First-principles data

G0W0@ωB97X-D3(BJ)//ωB97X-D3(BJ) predicts that gaseous Al(SiMe3)Cl2 (name: dichloro(trimethylsilyl)aluminium) (remark: not checked against measurements) has an IE of occupied level 2, numbered from the top with degenerate levels merged of 11.3 eV, an IE of occupied level 3, numbered from the top with degenerate levels merged of 11.6 eV, an IE of occupied level 4, numbered from the top with degenerate levels merged of 11.9 eV, an IE of occupied level 5, numbered from the top with degenerate levels merged of 12.3 eV, an IE of occupied level 6, numbered from the top with degenerate levels merged of 13.2 eV and an IE of occupied level 7, numbered from the top with degenerate levels merged of 14.0 eV.
r²SCAN+rVV10 predicts that the reaction As-As + H2 → As-H + H-As of one molecule with one As-As bond in amorphous phase of As2Se3 (for the bond with the lowest-energy transition state found) (remark: barely checked against measurements; a learned potential made the glass; probably about 0.2 eV too low, to judge by coupled cluster on molecules) has a reaction barrier measured from the molecule's most stable state beside the bond of 1.62 eV.
optB88-vdW//rev-vdW-DF2 predicts that the reaction Ru(dmbd)* → Ru(CH3C(CH)C(CH2)CH3)* + H* on Ru/Si-terminated CsCl-type RuSi(110) precovered with 14.4 Si per nm² (0.97 nm² cell, dmbd: 2,3-dimethylbutadiene) (remark: the same calculation in rev-vdW-DF2 missed its lab check on clean surfaces' barriers; the barrier may be too high, as the path starts above the reactants' lowest state; the surface itself rearranges; the layer rearranges into a higher form than its reference, and a lower one may exist; the barrier may be too low, as DFT didn't follow the whole path) has a reaction barrier measured from the adsorbed reactant of 2.06 eV.
r²SCAN+rVV10 gives a gain peak (mostly the C-C stretch of CH bonded to two C and Ru; the highest in wavenumber of 3 such) in the infrared difference spectrum (after less before, reacting groups only, field normal to the surface, 20 cm-1 line width) of the step RuCp2 → C10H9Ru* + H* (RuCp2 dissociates at a C-H bond of a ring) on bare Ru(0001) (1.0 nm² cell) (remark: such values missed their lab check in r2SCAN+rVV10; the product may have lower forms) a harmonic vibrational wavenumber ν̃ of 1306 1/cm.
r2SCAN meta-GGA predicts that an O atom (bonded to 2 In and 1 Ga; 1.49 Å from the defect) at interstitial H (charge +1; as a hydroxyl; nearest metals Ga at 2.4 Å, Ga at 2.4 Å, Ga at 2.4 Å, In at 2.8 Å and In at 2.9 Å) in amorphous In-Ga oxide (In:Ga = 2:1) (remark: not checked against measurements; a learned potential made the glass; without the cell's charged background, about 0.2 eV higher per unit of positive charge; with the core hole its sign may differ) has an initial-state O 1s core-level binding energy shift relative to the O average in the defect-free film of 0.16 eV and an O 1s binding energy shift without final-state effects, relative to the same atom in the absence of the defect of 0.72 eV.
DD-PBE0 on HSE06 geometries gives a Co-on-Hf substitution in ordered Hf0.5Zr0.5O2 (space group Pc) (polar orthorhombic phase, Hf and Zr in alternate (001) planes, charge -1, spin 2, about C1 symmetry, nucleus: O with 1 Co at 1.86 Å, 1 Hf at 2.19 Å and 1 Zr at 2.23 Å, 1.86 Å from the atom with the most spin) an isotropic ¹⁷O HFCC of -17.3 MHz, an A_dip(¹⁷O) (A∥ = A_iso + 2A_dip) of 3.05 MHz, a ¹⁷O nuclear quadrupole coupling e²Qq/h of -2.41 MHz and a site spin magnetisation (Voronoi-cell integration) of 0.284 electrons.
LC-ωPBE-D3(BJ)/SMD//B3LYP-D4 with no outer waters gives the aqueous conversion of [WF4(OH)(H2O)]⁻ (octahedral, triplet) to [WF4(OH)(H2O)]⁻ (octahedral, singlet) (remark: not checked against measurements) a ΔG°(25 °C) of 94.2 kJ/mol.
DD-r²SCAN predicts that a Tc-on-Si substitution in beta-trisilicon tetranitride (spin-polarized, total moment 3 μB at charge state -4 and 2 μB at charge state -5) (remark: one charge is never the lowest (negative U); an unsure charge correction) has a (-5/-4) level relative to the valence band maximum of 5.29 eV and a (-5/-4) level's depth below the conduction band minimum of 1.66 eV.
r²SCAN+rVV10 gives the band of the O-H stretch of OH bonded to Si (one mode per cell) at the reacting site after the step O-HfCl3* + tBuOH → O-HfCl2(OtBu)* + HCl (earlier: HfCl4 binds at O-H and loses Cl as HCl) on Q³ α-cristobalite SiO2(101) surface (4.9 SiOH nm⁻²) (1.6 nm² per periodic cell) (remark: not checked against measurements; the product may have lower forms) a surface-normal component of the infrared intensity per cell of 4.7 km/mol.
ωB97M-V/SMD//B3LYP-D4 gives the oxidation of the Si–Si bond in the silicon cluster model Si(SiH3)3-SiH3 by ClO⁻ in aqueous solution (reactants plus 3 explicit H2O, etchant conc. 1 M, multistep oxidative route) (remark: this method missed its lab check; the change with temperature is unreliable; only the oxidant's O transfer was searched, and its Cl transfer may be much faster) a ΔG‡(80 °C, largest rise from reactants or any earlier minimum) of 64.6 kJ/mol and a log10 k (Eyring, per bond, k in s⁻¹, 80 °C, 1 M etchant) of 3.3.
G₀W₀@r²SCAN + r²SCAN relaxation energies gives a Rh-on-Ca substitution in calcium difluoride (CaF2) (space group Fm-3m) (remark: less sure for a partly filled d or f shell; a charge may not be stable; an unsure finite-size correction; the host's gap may be too narrow; not converged with the cell's size; not checked against measurements) a (-5/-3) level relative to the valence band maximum of 11.28 eV.
PBEsol on r²SCAN geometries gives Re substituted at the Ta position in non-crystalline Ta4N (average over sites) (remark: not checked against measurements; a learned potential made the glass) a substitution energy relative to bulk Re and bulk Ta of 0.36 eV.
r²SCAN ΔSCF on r²SCAN+rVV10 geometries gives a Cl atom (bonded to Si, and to W of the surface; one of 3 alike) of intact adsorbed SiCl4 on clean (110) surface of tungsten (surface concentration Γ = 0.88 nm⁻²) (remark: its lab check passed, but had no case like this; at best metastable, as a reacted form is lower) a Cl 2p3/2 BE (vs. EF, one-point calibration to experiment) of 200.76 eV.
RPBE on r²SCAN geometries predicts that a W-on-Mo substitution in molybdenum monocarbide (MoC) (space group P-6m2) (remark: not checked against measurements) has a heat of solution of tungsten (references: bulk W and bulk Mo) of -0.03 eV.
LAK with a full core hole on r²SCAN geometries predicts that an O atom (neighbours Ga at 1.86 Å (which has 4 O), Zn at 1.93 Å (4 O), In at 2.13 Å (3 O); 2.64 Å from the defect) at an O vacancy (charge 0; the missing O was bonded to 1 In and 2 Zn; nearest metals Zn at 1.6 Å, Zn at 1.7 Å, In at 1.8 Å, Zn at 2.8 Å and In at 3.0 Å) in non-crystalline In–Ga–Zn oxide with [In]:[Ga]:[Zn] = 1:1:4 (remark: such values missed their lab check; a learned potential made the glass) has an O K-edge NEXAFS onset shift referenced to the same atom without the defect of -0.16 eV and an O K-edge XANES centroid shift (same atom, with defect minus without) of -0.09 eV.
HSE06 on r²SCAN geometries predicts that an In atom (neighbours O at 2.08, 2.12, 2.12, 2.23 and 2.31 Å; nearest metal Ga at 3.03 Å; 2.24 Å from the defect) at an O vacancy (charge +2; the missing O was bonded to 1 In, 1 Ga and 1 Zn; nearest metals In at 2.2 Å, Ga at 2.5 Å, Zn at 2.7 Å, Zn at 2.7 Å and In at 3.5 Å) in amorphous In-Ga-Zn oxide (In:Ga:Zn = 3:2:1) (remark: such values missed their lab check, which had only other elements; a learned potential made the glass) has a QCC C_Q for In-115 of -266 MHz and an electric-field-gradient (EFG) asymmetry η of 0.43.
harmonic transition-state theory on r²SCAN+rVV10//rev-vdW-DF2 gives the reaction Mo(N(CH3)2)4* → Mo(N(CH3)2)3* + N(CH3)2* on Mo(110) precovered with 11.4 Si per nm² (slab cell with a surface area of 1.75 nm²) (remark: the same calculation in rev-vdW-DF2 missed its lab check on clean surfaces' barriers; includes a transfer of charge that depends on the cell, and is probably overstated; the surface itself rearranges; DFT didn't follow the whole path; may be too fast, as any rise to the separated fragments isn't counted) a log10 of the forward rate constant in s⁻¹ at 200 °C of 8.3, a log10 of the forward rate constant in s⁻¹ at 300 °C of 8.7 and a log10 of the forward rate constant in s⁻¹ at 400 °C of 9.0.
HSE06 hybrid DFT predicts that an N vacancy with added F near the Al2O3/Al0.25Ga0.75N(0001) interface (depth 1.5 Å in the Al0.25Ga0.75N, Ga-polar (0001) face against Al2O3, interface 1) (remark: one site in one model) has an integrated spin density in charge state +1 of 1 Bohr magnetons, a minimum bond length at the F atom (F–Al bond), charge state +1 of 1.858 angstrom, an atomic charge of F in the intrinsic atomic orbital basis, charge state +1 of -0.45 e and a Hirshfeld spin on the main spin-bearing atom, Ga, q = +1 of 0.40 Bohr magnetons.
r2SCAN meta-GGA predicts that an O atom (bonded to 4 In; 3.28 Å from the defect) at interstitial H (charge -1; as a hydroxyl; nearest metals In at 2.4 Å, Ga at 2.5 Å, In at 2.8 Å, In at 2.8 Å and In at 3.2 Å) in non-crystalline In–Ga–Zn oxide with [In]:[Ga]:[Zn] = 2:1:1 (remark: such values missed their lab check; a learned potential made the glass; it may ionize in a larger cell; metals trap two of the electrons, and in HSE06 such forms are almost never as stable as charge +1; includes a lasting rearrangement of the glass) has a ¹⁷O quadrupolar coupling constant C_Q of -2.93 MHz and an electric-field-gradient (EFG) asymmetry η of 0.47.
r²SCAN+rVV10 predicts that a bilayer of GaSe-type Ga2SeTe (Se-Ga-Ga-Te from the bottom) on SnSe2 midway between AbC AbbA and AbC BccB stacking (registry given bottom first, anions in caps, strained to a shared lattice constant a) (remark: not checked against measurements) has an energy relative to AbC AbbA stacking of 19.59 meV per unit cell, an interlayer distance between facing atomic planes of 3.311 angstrom and a dipole potential step (upper vacuum relative to lower vacuum) of 416.1 mV.
PBE0-D3(BJ)//ωB97X-D3(BJ) gives the gas-phase dissociative ionization e⁻ + Co(CO)2(NO)(thf) → Co(CO)(NO)(thf) + CO⁺ + 2 e⁻ (thf: tetrahydrofuran) (remark: not checked against measurements) a minimum energy thermochemically required for the reaction at 0 K of 15.15 eV.
HSE06 on r²SCAN geometries predicts that an O atom (bonded to 2 In and 2 Ga; 3.84 Å from the defect) at an O vacancy with one H 3.4 Å away (charge +1; as H on metal; the missing O was bonded to 1 In and 3 Ga; the metals nearest to the vacant site are Ga at 1.8 Å, Ga at 2.0 Å, Ga at 2.2 Å, In at 2.7 Å and Ga at 3.3 Å) in amorphous In-Ga oxide (In:Ga = 1:2) (remark: such values missed their lab check; a learned potential made the glass) has a ¹⁷O quadrupolar coupling constant C_Q of -1.60 MHz.
HSE06 ΔSCF on r²SCAN+rVV10 geometries gives a surface Ga atom (bonded to 5 O; 1.7 Å below the adsorbate-free surface's top heavy atom) beside reacted ZnEt2 (split into C2H5Zn (on Ga and O) and C2H5 (on Ga)) on bare β-Ga2O3(010) (coverage 0.73 per nm²) (remark: its lab check passed, but had no case like this; the surface is metastable, as it has a lower form; other products may be lower) a Ga 2p3/2 CLS relative to the substrate component of 0.45 eV.
r2SCAN meta-GGA predicts that a Pd-on-Sc substitution in ordered Sc0.125Al0.875N (space group Cm) (alloy with ordered site occupancies) (remark: the spin is unsure) has an unpaired-electron count n_unp at a net charge of -3 of 0.0, a local magnetic moment on the Pd atom in charge state +2, within its PAW sphere of 0.37 Bohr magnetons, a local magnetic moment on the Pd atom in charge state +1, within its PAW sphere of 0.80 Bohr magnetons, a local magnetic moment on the Pd atom in charge state 0, within its PAW sphere of 1.33 Bohr magnetons, a local magnetic moment on the Pd atom in charge state -1, within its PAW sphere of 1.05 Bohr magnetons and a local magnetic moment on the Pd atom in charge state -2, within its PAW sphere of 0.57 Bohr magnetons.
dielectric-dependent range-separated hybrid r²SCAN gives substitutional Ni on the Mo site with an adjacent H adatom in freestanding single-layer 2H-MoS2 (remark: such values missed their lab check) a (-2/-1) level relative to the valence band maximum of 2.91 eV, a (-2/-1) level's depth below the conduction band minimum of -0.15 eV and a vacuum-referenced (-1/-2) charge transition level of -3.75 eV.
r²SCAN ΔSCF on r²SCAN+rVV10 geometries gives a Zn atom (in C2H5Zn; bonded to C, and to 2 O of the surface) of the adsorbed product of the step O-H* + ZnEt2 → O-ZnEt* + C2H6 on hydroxylated cubic bixbyite Y2O3(111) (3.1 bridging OH/nm²) (surface concentration Γ = 0.52 nm⁻²) (remark: its lab check passed, but had no case like this; its calibration, in a metal, may not carry over; the product may have lower forms) a Zn 2p3/2 core ionization energy (relative to the vacuum level of the surface with no adsorbate, calibrated using one experimental peak) of 1025.94 eV.
RPBE on rescaled rev-vdW-DF2 geometries predicts that oxygen interstitial in the subsurface region of Cu(100) (O coverage 5.1 atoms/nm² (3 per cell), most weakly bound atom at its most stable site 2.15–4.3 Å below the surface, the rest staying adsorbed) (remark: the same calculation in rev-vdW-DF2 missed its lab check on pure metals) has a ΔE relative to on-surface O of 1.77 eV.
ωB97X-D3(BJ) predicts that the reactant complex of the gas-phase protolysis MoBr4 + HN(CH3)2 → Mo(N(CH3)2)Br3 + HBr (triplet) has a S − ΣS(free reactants) at 298 K, 1 bar of -168.4 J/(mol K), a Σq_Hirshfeld (atoms of reactant 1) of -0.18 e and a sum of atomic spin populations over the first reactant of 1.96.
rev-vdW-DF2 predicts that dissociation of adsorbed AlH(CH3)Cl into AlH(CH3)* and Cl* on Al-terminated NiAl(100) (remark: this method puts whole depositions too far uphill) has a ΔE of reaction with adsorbates at infinite separation of -0.27 eV.
binary-encounter-Bethe (BEB) theory on G0W0 levels//ωB97X-D3(BJ) predicts that gaseous BCl3 (name: boron trichloride) (remark: not checked against measurements) has a total electron ionization cross section at 100 eV of 11.0 Å², a total electron ionization cross section at 200 eV of 8.48 Å², a total electron ionization cross section at 500 eV of 4.85 Å² and a total electron ionization cross section at 1000 eV of 2.91 Å².
r²SCAN+rVV10//rev-vdW-DF2 predicts that hydrogen atom adsorbed on Co/Si-terminated CoSi (100) with a prior H coverage of 10.2 per nm² (slab cell with a surface area of 1.56 nm²) (remark: the same calculation in rev-vdW-DF2 missed its lab check on clean surfaces; the slab's lower magnetic state isn't used) has a formation energy relative to H2(g) of -0.07 eV.
rev-vdW-DF2 predicts that AlH2(CH3)(ads) → AlH2(ads) + CH3(ads) on Ni2Al3(10-11) with Al termination (remark: this method missed its lab check) has a reaction barrier measured from the adsorbed reactant of 0.67 eV and an ETS relative to the gas-phase reactant of -1.63 eV.